DFT results

| Formula | Space group | Case | Theory | Remark | Result |
|---|---|---|---|---|---|
| Mg2 S1 Se3 Zn2 | P3m1 | +1% uniaxial deformation along [11-20] | SevenNet-0 (machine-learned potential) | - | strain energy per atom 0.400 meV atom⁻¹; uniaxial normal stress (compression negative) 0.522 GPa |
| AgInSn2 | P4/mmm | +6.75% shear strain between [100] and [001] | HISS | doubtful | strain energy per atom 3.374 meV atom⁻¹ |
| Ga1 Nb1 Pt1 | F-43m | -1% uniaxial deformation along [001] | MS-PBEl | - | strain energy per atom 0.674 meV atom⁻¹; uniaxial normal stress (compression negative) -1.224 GPa |
| Ga1 In4 P5 | I-4 | -1.5% uniaxial deformation along [100] | PBEsol | - | strain energy per atom 1.212 meV atom⁻¹; uniaxial normal stress (compression negative) -1.054 GPa |
| Be5 Pt1 | F-43m | [001]–[110] shear strain: +2.25% | r2SCAN | - | strain energy per atom 2.364 meV atom⁻¹; shear stress 3.813 GPa |
| stannite CZGSe | - | [001]–[100] shear strain: +1.8% | r2SCAN | - | strain energy per atom 0.919 meV atom⁻¹; shear stress 0.754 GPa |
| post-perovskite magnesium metasilicate | - | -2% uniaxial deformation along [010] | rigid-ion Morse (force field) | - | strain energy per atom 3.823 meV atom⁻¹; uniaxial normal stress (compression negative) -7.064 GPa |
| Mn1 Ni4 Pt1 | Cmmm | +0.75% uniaxial deformation along [100] | SevenNet-l3i5 (machine-learned potential) | - | strain energy per atom 0.279 meV atom⁻¹; uniaxial normal stress (compression negative) 1.045 GPa |